- VTi₂HfS₈ in P2/m, No. 10: PBE (remark: doubtful: the average over energy may be far from the value at the Fermi level itself, and can even change the other way) density of states N(E) averaged over approximately E_F ± 0.4 eV 0.320 states/eV per atom